Q: What does harmonic transition-state theory on optB88-vdW//rev-vdW-DF2 give for the fragmentation of surface-bound AlH(CH3)2 into AlH(CH3) and CH3 adsorbates on Al-terminated Al3Ti(110) after preadsorption of 8.6 × 10¹⁴ Br atoms/cm² (slab area 1.4 × 10⁻¹⁴ cm² per cell) (remark: the same calculation in rev-vdW-DF2 missed its lab check on clean surfaces' barriers; the surface itself rearranges; the layer rearranges into a lower form than its reference; an adsorbed state may be short-lived; the layer has a lower arrangement that the search missed; the barrier may be far too high, as the path may not begin at the reactant's lowest pose; counts from the reactant's rearranged layer; may include a further rebuilding of the surface; only an estimate, as no saddle converged)?
A: The log10 of the forward rate constant in s⁻¹ at 200 °C is -4.5, the log10 of the forward rate constant in s⁻¹ at 300 °C is -1.8 and the log10 of the forward rate constant in s⁻¹ at 400 °C is 0.1.

Task: estimate the HSE06 on r2SCAN geometries result for an H atom (neighbours Ga at 1.58 Å (which has 3 O), In at 2.22 Å (5 O); nearest O at 2.62 and 2.65 Å; H at 2.17 Å) at an O vacancy holding two H (charge 0; as two H on metals; the missing O was bonded to 2 In and 1 Ga; nearest metals Ga at 2.0 Å, In at 2.0 Å, In at 2.2 Å, Ga at 3.2 Å and Ga at 3.4 Å) in amorphous phase of In-Ga-Zn-O with 3:2:1 cation stoichiometry (remark: such values missed their lab check, which had only other elements; a learned potential made the glass).
Answer: ²H quadrupolar coupling constant (C_Q) 0.066 MHz and η (EFG) 0.26

Task: estimate the DFT (r2SCAN) result for the Ni-decorated Σ3(111)/[1-10] coherent twin GB in fcc-Rh (solute concentration per unit boundary area: 1.33 nm⁻²) (remark: this method missed its lab check).
Answer: strongest-binding-site segregation energy, relative to the most stable site in bulk Rh (negative if bound) -0.05 eV

Q: What does HSE06 + transition-state theory with r2SCAN prefactors give for interstitial H in amorphous InGaZnO4 of low density (5.53 g/cm³) (168-atom sample no. 6) (remark: a learned potential made the glass; the activation energy is too high, to judge by measurements)?
A: The log₁₀(D / cm² s⁻¹) in charge state +1 at 100 °C is -19.3, the log₁₀(D / cm² s⁻¹) in charge state +1 at 200 °C is -15.9, the log₁₀(D / cm² s⁻¹) in charge state +1 at 300 °C is -13.6 and the log₁₀(D / cm² s⁻¹) in charge state +1 at 400 °C is -12.0.

Task: estimate the RPBE//r2SCAN+rVV10 result for the reaction O-H* + AlMe2(OiPr) → O-AlMe(OiPr)* + CH4 (first ligand exchange) on Si(100)-(2×1) fully terminated by H–Si–Si–OH dimers, all oriented the same way along the row (simulation box cross-sectional area: 1.18 nm2) (remark: not checked against measurements).
Answer: adsorption energy E_ads of the reactant (negative = exothermic) -0.24 eV, energy of the separated products relative to the separated reactants -1.37 eV, ΔE_rxn (separated reactants → separated products, best site found) -1.70 eV, relative energy of the adsorbed product state before desorption (separated reactants = 0) -1.23 eV and volatile by-product desorption energy -0.14 eV

Task: estimate the rev-vdW-DF2 result for Co(CO)4 adsorbed on the Si-precovered (13.7 nm⁻²), Co/Si-terminated (100) surface of CoSi (slab area 1.17 × 10⁻¹⁴ cm² per cell) (remark: the surface itself rearranges).
Answer: nearest-neighbour Co_ads–Si_surf distance 2.29 Å, nearest-neighbour C_ads–Si_surf distance 1.91 Å, nearest-neighbour O_ads–Si_surf distance 1.74 Å, longest cobalt-carbon bond length in the adsorbate 2.16 Å and longest carbon-oxygen bond length in the adsorbate 1.40 Å

Task: estimate the DFT (r2SCAN) result for As_O in orthorhombic lead zirconate (4e site, 2 Zr + 2 Pb neighbors, mean distance 2.33 Å).
Answer: number of unpaired electrons (q = +7) 0.0, number of unpaired electrons (q = +5) 0.0, number of unpaired electrons (q = +4) 1, number of unpaired electrons (q = +3) 0.0 and number of unpaired electrons (q = -1) 0.0

Q: What does DFT (PBEsol) give for Bi segregated to the coincidence interface between Cu(111) and Ti(0001) (1 solute per 0.66 nm², 4:3 surface unit cell match, twist angle 30°, Ti strain -0.6% and -0.6%) (remark: not checked against measurements; an idealized interface, with no sites tried inside the Ti)?
A: The minimum segregation energy over all sites, relative to a substitutional site in bulk Cu (negative if bound) is -0.46 eV.

Q: What does r2SCAN with a full core hole give for an O atom (neighbours In at 2.07 Å (which has 5 O), In at 2.21 Å (6 O), In at 2.26 Å (6 O), In at 2.51 Å (5 O); 2.67 Å from the defect) at an O vacancy (charge 0; the missing O was bonded to 4 In; nearest metals In at 1.4 Å, In at 2.0 Å, In at 2.4 Å, In at 2.5 Å and Zn at 3.3 Å) in amorphous In-Zn oxide (In:Zn = 1:1) (1 eV broadening, energy scale calibrated to ZnO's measured peak) (remark: such values missed their lab check; a learned potential made the glass)?
A: The O K-edge absorption onset at a cross section of 0.25 Mb is 530.84 eV, the center of gravity of the O K-edge absorption from 528 to 548 eV is 538.20 eV, the O K-edge XAS peak position (1st of 4 peaks) is 532.9 eV, the energy position of oxygen K-edge XANES peak 2 of 4 is 536.4 eV, the E_peak (O K-edge absorption, peak 3 of 4) is 538.0 eV and the O K-edge XAS peak position (4th of 4 peaks) is 544.7 eV.

Q: What does rev-vdW-DF2 give for the band of the scissor of CH2 bonded to two C (mixed with the antisymmetric deformation of CH3 bonded to C; one mode per cell) at the reacting site after the step O-H* + Si(nPr)Cl3 → O-Si(nPr)Cl2* + HCl on hydroxylated alpha-Al2O3 (0001) carrying 15.3 × 10¹⁴ bridging OH/cm² (computational cell 1.4 nm² in area) (remark: not checked against measurements; the product may have lower forms)?
A: The IR intensity per cell with the field normal to the surface is 0.1 km/mol.

Q: What does DD-r2SCAN give for Re_Ga in monoclinic gallium oxide (Ga site surrounded by 6 O atoms averaging 2.00 Å away, m_tot(q = +3) = 1 μB, m_tot(q = +2) = 2 μB)?
A: The ε(+2/+3) − Ev is 1.54 eV and the Ec − ε(+2/+3) is 4.01 eV.

Q: What does DD-PBE0 on HSE06 geometries give for the F_O-F_i complex in monoclinic zirconia (charge +1, spin 1/2, on the O site with 3 Zr at a mean 2.09 Å, about C1 symmetry, nucleus: O with 1 F at 2.09 Å and 3 Zr at 2.16 to 2.29 Å, with the most spin)?
A: The isotropic hyperfine interaction with the oxygen-17 nucleus is -45.1 MHz, the ¹⁷O anisotropic HFCC A_aniso (A∥ = A_iso + 2A_aniso) is -120 MHz, the eQV_zz/h at the ¹⁷O nucleus is -12.3 MHz and the local spin population from Voronoi analysis is 0.766 electrons.

Task: estimate the DFT (r2SCAN) result for interstitial H in amorphous In-W-Zn oxide (In:W:Zn = 3:1:2) (mean over samples, Fermi level at the conduction band minimum, against ½H2) (remark: a learned potential made the glass; not checked against measurements; single trapped electrons weren't searched, and may be lower in hybrids).
Answer: formation energy E^f[X^q] of the lowest-energy site, q = +1 -0.85 eV and formation energy of the charge -1 defect at its most stable site, with only hydrides counted in the -1 state 0.17 eV

Task: estimate the r2SCAN+rVV10 result for polar orthorhombic (Pca21) HfO2 with Ca on 3.12% of the cation sites, compensating vacancies on 1.56% of the O sites and uncompensated vacancies on 3.12% of the O sites (stress-free, one quasi-random Hf31CaO61 cell).
Answer: mean Ca charge state from Bader partitioning, positive for electron loss 1.57 e, mean Hf charge state from Bader partitioning, positive for electron loss 2.65 e and mean O charge state from Bader partitioning, positive for electron loss -1.37 e

Task: estimate the DFT (r2SCAN) result for an H-occupied O vacancy in amorphous In-Hf oxide with In:Hf = 5:1 (q = -1, H–In = 1.83 Å, H–Hf = 2.09 Å, nearest O at 2.32 Å from H) (remark: a learned potential made the glass; this method's wavenumbers just missed their lab check).
Answer: highest H vibrational frequency in the harmonic approximation 1571 cm^-1 and QB(H) -0.53 e

Q: What does HSE06 on r2SCAN+rVV10 geometries give for the AbbA CbbC-stacked GaSe-type Ga2SSe bilayer, upper layer S-Ga-Ga-Se and lower layer Se-Ga-Ga-S from the bottom (atomic planes listed from the bottom, A/B/C for anions and a/b/c for cations) (remark: not checked against measurements)?
A: The calculated electronic band gap is 2.66 eV.